Calculated properties

GaInZn₃O₆ (#160), at 600 K by r²SCAN => κL along a 12 W m-1 K-1, κ_lat (b axis) 12 W m-1 K-1, κL along c 6.3 W m-1 K-1
Sr₂B₂S₅ (#1) by r2SCAN+rVV10 and r2SCAN => Fröhlich coupling constant α for holes 2.93, polaronic binding energy of a hole 87 meV, hole-polaron mass m_pol 2.1 m_e, ⟨ħω_LO⟩ 29 meV
cementite-type triiron boride, at 300 K by r²SCAN => force from third-order IFCs as % of that from second-order IFCs at classical thermal displacements 14, 4ph percentage of the scattering rate of heat-carrying modes 7, tunnelling contribution as a percentage of thermal conductivity 2
Al₄CaBaO₈ (#44) by r²SCAN => spontaneous polarisation 86.9 μC/cm², ferroelectric switching barrier (upper bound) 100 meV/atom, upper bound on the polar well depth 91.1 meV/atom, ideal polarisation reversal field (upper limit) 41.1 MV/cm, excess energy of the non-polar reference phase over the polar crystal 91.1 meV/atom
MnCu₂AgS₄ (#121), at 300 K by r²SCAN (remark: metallic, and in good metals electrons carry most of the heat; the lattice part leaves out scattering by electrons, so may be too high) => phonon thermal conductivity (κph) 1.5 W m-1 K-1, κ_lat without phonon-isotope scattering 1.5 W m-1 K-1, κ_lat (grain size 100 nm) 1.1 W m-1 K-1, lattice contribution to the thermal diffusivity 0.75 mm²/s, CV 2.01 MJ/(m³ K), heat-capacity-weighted mean anharmonic linewidth relative to frequency (%) 3.7
chenite (Pb₄CuS₂O₁₄H₆) by r²SCAN (remark: without LO-TO splitting) => highest optical phonon frequency at Γ 3721 cm-1
beta-gallium(III) selenide (#9) by r²SCAN (remark: signs depend on the cell's orientation) => e11 coefficient -0.15 C/m², e12 coefficient 0.06 C/m², e13 coefficient 0.04 C/m², e15 coefficient -0.04 C/m², e24 coefficient 0.09 C/m², e26 coefficient 0.02 C/m²
Ca₅Sb₃F (#140) by r2SCAN+rVV10 => Ca-projected mean phonon frequency 163 cm-1, Sb-projected mean phonon frequency 100 cm-1, F-projected mean phonon frequency 254 cm-1